Calculated properties

Compound, Space group, Method, Result
orthorhombic CaPdCoP2 (calcium palladium cobalt phosphide), F222, DFT-r2SCAN, average DOS within approximately ±0.4 eV of the Fermi level 0.351 states/eV per atom; spin polarization near E_F -19.87 %; ω_max(Γ) of the simulation cell 406.0 1/cm; highest spin moment of any atom 1.493 Bohr magnetons
monoclinic InCu2Ga3O6 (indium copper gallium oxide), C2/m, DFT (LDA), average DOS within approximately ±0.4 eV of the Fermi level 0.096 states/eV per atom
orthorhombic intermetallic Ti3Al, Fmmm, DFT-PBEsol, average DOS within approximately ±0.4 eV of the Fermi level 1.080 states/eV per atom
trigonal Hf2Ta3MoC6 (hafnium tantalum molybdenum carbide), P-3m1, DFT-HSE06, average DOS within approximately ±0.4 eV of the Fermi level 0.265 states/eV per atom